With DFT (r2SCAN), we obtain for an In atom (bonded to 5 O; 3.37 Å from the defect) at interstitial H (charge +1; as a hydroxyl; nearest metals Zn at 2.4 Å, In at 2.6 Å, In at 2.7 Å, Ga at 2.9 Å and In at 3.4 Å) in low-density amorphous InGaZnO₄ (5.53 g/cm³) (remark: not checked against measurements; a learned potential made the glass; includes a lasting rearrangement of the glass; without the cell's charged background, about 0.2 eV higher per unit of positive charge; with the core hole its sign may differ) an In 1s binding energy shift in the initial-state approximation, relative to the In mean in the pristine film of 0.10 eV and an initial-state In 1s core-level binding energy shift relative to the same atom in the defect-free structure of -0.04 eV.